Within vdW-DF2, a (10-10)-oriented surface of Mg3SeTe2 in P63mc (7.8 Å film) (remark: doubtful: it includes the strain energy of another functional's geometry) is found to have a surface formation energy of 0.40 J m-2.